Computed values

Within harmonic transition-state theory on rev-vdW-DF2, the reaction Cu(P(CH3)3)(Cp)* → Cu(Cp)* + P(CH3)3* on Al/Cu-terminated θ-CuAl2(101) (remark: this method missed its lab check on barriers) is found to have a log10 of the backward rate constant in s⁻¹ (300 °C, per site at unit coverages) of 1.8 and a log10 of the reaction probability per collision from the gas (300 °C) of 0.0.
Within DFT-r2SCAN, a defect pair of the O self-interstitial and an Al dopant on a Ga site in InGaZnO₄ (indium gallium zinc oxide) in P2/m, monoclinic (cation-ordered structure, total magnetic moment 1 μB for q = +1 and 0 μB for q = 0) (remark: one charge would lose its carrier to a band) is found to have a mass-weighted displacement ΔQ between the charge states (+1/0) of 2.54 amu^½ Å and a largest displacement of an atom between the charge states (+1/0) of 0.12 Å.
A free-standing 2.34 nm thick (001) film of TaAs in I41md (16 atomic layers, unlike faces with the top one Ta-terminated) was studied in DFT-r2SCAN (remark: not checked against measurements; the relaxation wasn't fully converged; magnetic here, unlike the bulk, perhaps spuriously), where its excess energy over the bulk crystal (0 K) equals 0.204 eV/atom and its excess energy per nominal surface area (0 K) equals 2.21 J/m².
a Si vacancy near the interface of HfO2 on Si(001) (4.6 Å into the Si from interface 2, the lower (001) face of Si against HfO2, at a site bonded to 4 Si) was studied in DFT-HSE06 (remark: one site in one model; one charge is only metastable; this method missed its lab check; includes rebonding), where its vertical level above valence band of Si (charge +1 to 0) equals 0.45 eV, its relaxation energy after the vertical transition (charge +1 to 0) equals 0.59 eV and its mass-weighted displacement ΔQ between the charge states (+1/0) equals 15.6 amu^½ Å.
As-doped diamond (Fd-3m) with [As] = 5.5×10²¹ cm⁻³ (3.12 at.% on C sites) (neutral dopants in a periodic supercell, undoped r2SCAN lattice parameters, without SOC) was studied in TASK on r2SCAN geometries (remark: the same calculation in HSE06 missed its lab check), where its computed change in the band gap (undoped host with as many electrons in jellium) equals -0.037 eV, its optical effective mass (undoped host with as many electrons in jellium) equals 0.435 m_e and its unscreened plasma energy (undoped host with as many electrons in jellium) equals 4.19 eV.
an ordinary bond between two As atoms in the near-interface region of Al₂O₃ on (001)-oriented, As-terminated In₀.₅Ga₀.₅As (1.2 Å into the In0.5Ga0.5As from interface 1, the upper As-terminated (001) face of In0.5Ga0.5As against Al2O3, total charge 0, reaction: among the atoms of As-As + NH3, a step that breaks As-Al, O-Al and N-H and forms As-H) was studied in RPBE + transition-state theory with a kT/h prefactor (remark: one path at one site in one model; a more direct path may be much lower; the products have a lower arrangement; not checked against measurements), where its log10 of the zero-point-corrected reverse rate per second (at 125 °C) equals 1.7 and its log10 of the zero-point-corrected reverse rate per second (at 400 °C) equals 6.5.
An O atom (neighbours Ga at 1.86 Å (which has 4 O), Ga at 1.91 Å (4 O), Ga at 2.06 Å (5 O); 1.6 Å from the defect) at an O vacancy (charge +2; the missing O was bonded to 2 Ga and 1 Zn; nearest metals Ga at 2.0 Å, Ga at 2.1 Å, Zn at 2.5 Å, Ga at 3.6 Å and Zn at 3.7 Å) in amorphous gallium-zinc oxide (5:1 Ga:Zn) was studied in r2SCAN ΔSCF (remark: not checked against measurements; a learned potential made the glass; without the cell's charged background, about 0.2 eV higher per unit of positive charge), where its core-level O 1s binding-energy shift (relative to its element's mean in the defect-free film) equals 0.74 eV.
Ir impurity in TaC (tantalum carbide) in Fm3̄m, cubic (chemical-potential range limited by precipitation of the pure elements or by vacancies forming spontaneously, without other compounds as competing phases) was studied in PBEsol on r2SCAN geometries (remark: not checked against measurements), where its equilibrium activation energy of diffusion as an interstitial, from its most stable site (Ta-rich) equals 7.77 eV and its equilibrium activation energy of diffusion as an interstitial, from its most stable site (C-rich) equals 8.20 eV.
The reaction AsH2C(CH3)3(g) + CH3* → AsHC(CH3)3* + CH4(g) (exchange with a surface group; the molecule's H atom bonds to the surface group's C atom, and the rest of the molecule stays on the surface) at a surface Al atom on otherwise unpassivated AlAs(110) surface (neighbouring As site occupied by H, cell area 1.36 nm²) was studied in transition-state theory on rev-vdW-DF2//r2SCAN+rVV10 (remark: not checked against measurements), where its log10 of the rate constant of crossing the barrier in s⁻¹ (from the adsorbed state, 400 °C) equals 4.8, its log10 of the rate constant of crossing the barrier in s⁻¹ (from the adsorbed state, 550 °C) equals 6.2 and its log10 of the rate constant of crossing the barrier in s⁻¹ (from the adsorbed state, 700 °C) equals 7.1.
Within DFT-r2SCAN, an In atom (bonded to 5 O and 1 H; to 6 O without the defect; 2.00 Å from the defect) at an O vacancy with one H 2.8 Å away (charge -1; as H on metal; the missing O was bonded to 2 In and 1 Zn; the metals nearest to the vacant site are In at 1.8 Å, Zn at 1.9 Å, In at 2.5 Å, Zn at 2.7 Å and In at 3.6 Å) in amorphous In-Zn oxide (In:Zn = 5:1) (remark: not checked against measurements; a learned potential made the glass; it may ionize in a larger cell; metals trap two of the electrons, and in HSE06 such forms are almost never as stable as charge +1; without the cell's charged background, about 0.2 eV higher per unit of positive charge; with the core hole its sign may differ) is found to have an initial-state In 1s binding-energy shift (relative to its element's mean in the defect-free film) of -0.07 eV and an initial-state In 1s binding-energy shift (relative to the same atom without the defect) of 0.03 eV.
Zn on Y's site in cubic Y2O3 in Ia-3 (charge +2, spin 3/2, on the Y site with 6 O at a mean 2.28 Å, about C3 symmetry, nucleus: Y with 6 O at 2.20 to 2.39 Å, 2.39 Å from the atom with the most spin, mean of 3 alike) was studied in r2SCAN on HSE06 geometries (remark: a lower, rearranged state exists; the ground state is unsure), where its net spin on the atom (in its Voronoi cell) equals -0.007 electrons.
Within HSE06 ΔSCF on r2SCAN+rVV10 geometries, a surface O atom (bonded to H and 2 Al, and to B of the adsorbate; level with the adsorbate-free surface's top heavy atom) beside the adsorbed product of the step O-H* + O-BCl2* → (O)2BCl* + HCl (earlier: BCl3 binds at O-H and loses Cl as HCl) on hydroxylated α-Al₂O₃(0001) (15.3 bridging OH/nm²) (surface coverage 0.73 nm⁻²) (remark: its lab check passed, but had no case like this; the product may have lower forms) is found to have a core-level O 1s binding energy (from the vacuum level of the adsorbate-free surface, calibrated to one measured line) of 537.00 eV and a core-level O 1s binding-energy shift (relative to the substrate's own line) of 2.84 eV.
an unsupported 6-cation-layer ZrO₂ (110) slab cleaved from the tetragonal P42/nmc phase ((a, b, c) = (3.6, 3.6, 5.2) Å for indexing, 2:1 Cl-for-O exchange on both faces, 1 O replaced per face per 26 Å² cell) was studied in HSE06 on r2SCAN+rVV10 geometries (remark: not checked against measurements; the bare film is only metastable; it may have no barrier to the lower form; only metastable), where its energy change from the bare film (per O replaced by 2 Cl, taking up HCl and giving off H2O, negative if favorable) equals -1.239 eV and its change in ionisation energy from the bare film (from the bulk band edge, mean of both faces) equals 0.91 eV.
Within HISS, a defect pair of F at an interstitial site and a Ga vacancy in wurtzite GaN in P6₃mc, hexagonal (spin magnetic moments of 0 and 1 μB in charge states -2 and -3, respectively) (remark: a lower electronic state was found; one charge is never the lowest (negative U); one vibration describes it poorly; from an extrapolated curve; such values missed their lab check) is found to have a Huang Rhys factor (charge -3, from the geometry of charge -2) of 140.
A Re dopant on a Ti site in rutile (O₂Ti) (charge +3, atom: O with 1 Re at 1.86 Å and 2 Ti at 2.10 to 2.12 Å, 1.9 Å from the defect) was studied in HSE06 ΔSCF on r2SCAN geometries (remark: such values missed their lab check), where its core-level O 1s binding-energy shift (relative to the perfect crystal) equals 0.79 eV.
Within r2SCAN+rVV10, the etch step *NH + HBr(g) → Br (on 3 Mo) + *NH-H (HBr splitting its H-Br bond; once the site has reacted with 1 HBr) on bare β-Mo2N(001) (1.44 nm² cell) (remark: not checked against measurements; r2SCAN+rVV10's magnetism here may be an artefact; the surface is metastable, as it has a lower form) is found to have a reaction energy (from the separated reactants to the product) of -2.38 eV.
A defect pair of O at an interstitial site and F at an interstitial site in diamond-cubic Ge (at the measured lattice, charge -1, Cs symmetry, local vibrational mode: the highest of 2, an asymmetric Ge-O-Ge stretch) was studied in DFT-PBEsol (remark: the cell may be too small), where its harmonic wavenumber (64-site cell, one k-point) equals 774 cm-1.
Within ωB97M-V//r2SCAN+rVV10, the reaction Zr* + 4 F* + DME(g) → Zr vacancy + ZrF4(DME)(g) (DME = 1,2-dimethoxyethane) at a top Zr atom (originally bonded to 6 F) on β-phase ZrF₄(100) (A = 1.54 nm² per surface cell) (remark: not checked against measurements) is found to have an overall reaction energy per atom removed of 2.05 eV.
A defect pair of an O dopant on a N site and a B dopant on an Al site in wurtzite AlN in P6₃mc, hexagonal (charge 0, spin 1/2, about Cs symmetry, nucleus: Al with 4 N at 1.88 to 1.93 Å and 1 B at 2.46 Å, 2.46 Å from the atom with the most spin, mean of 2 alike) was studied in DFT-HSE06 (remark: the isotropic part lacks core polarization), where its isotropic ²⁷Al hyperfine coupling a equals -11.1 MHz and its axial ²⁷Al hyperfine coupling b (A∥ = a + 2b) equals 5.74 MHz.
A Cu dopant on a Ga site in GaSb-I (-2 charge state, 1 × 10²⁰ defects per cm³, excluding phonon scattering by free carriers) was studied in PBEsol (partly with r2SCAN force constants) + T-matrix and Boltzmann transport (remark: the same calculation in r2SCAN missed its lab check on dopants that give free carriers; the host's gap nearly or wholly closes in this functional), where its lattice thermal conductivity at 300 K (with only the defect's mass change) equals 29.8 W/(m K).
cyclo[C(CHCH)CHCHCHCH] on the Ni/Si-terminated NiSi (010) facet (axis convention b < a < c) was studied in optB88-vdW//rev-vdW-DF2 (remark: the same calculation in rev-vdW-DF2 missed its lab check), where its formation energy (against CH4(g) and H2(g)) equals 6.69 eV.
Within DFT-PBEsol, the band of the O-H stretch of hydrogen-bonded OH bonded to Si (one mode per cell) at the reacting site after the step O-H* + HfCp2Cl2 → O-Hf(C5H5)2Cl* + HCl on OH-terminated α-cristobalite SiO₂(101) with 4.9 single Si-OH groups per nm² (A_cell = 1.6 nm²) (remark: not checked against measurements; the product may have lower forms; rough, from few k-points) is found to have an infrared intensity (per cell, summed over both in-plane directions) of 910 km/mol.
Within LC-ωPBE-D3(BJ)/SMD//B3LYP-D4, the aqueous cleavage of the Si-N bond of Si(NHSiH3)2(NH2)-NHSiH3 (a cluster model of silicon nitride) by HF2⁻ with NH4⁺ (3 further explicit waters, etchant at 1 mol/L, its parts already together, associative path) (remark: this method missed its lab check; probably overstates the barrier, as another protonated group would leave first; ωB97M-V's Si-N barriers are far below those from measured etch rates) is found to have a Gibbs energy barrier at 25 °C (largest rise from the reactants or any minimum reached first) of 44.4 kJ/mol and a log10 of the Eyring rate per bond in s⁻¹ (25 °C, 1 mol/L of preassociated etchant) of 5.0.
A Zn atom (neighbours O at 1.89, 2.01 and 2.46 Å; nearest metal Zn at 2.87 Å; 1.51 Å from the defect) with the most spin in its sphere at an O vacancy with one H 2.2 Å away (charge 0; as H on metal; the missing O was bonded to 4 Zn; the metals nearest to the vacant site are Zn at 1.5 Å, Zn at 2.3 Å, Zn at 2.9 Å, Zn at 3.1 Å and Zn at 3.2 Å) in amorphous InGaZnO_x (In/Ga/Zn molar ratio 1/1/4) was studied in DFT-r2SCAN (remark: a learned potential made the glass; it may ionize in a larger cell; this form is never the stable one in HSE06), where its net s spin on the atom (in its PAW sphere) equals 0.121 electrons, its net p spin on the atom (in its PAW sphere) equals 0.060 electrons and its net d spin on the atom (in its PAW sphere) equals -0.003 electrons.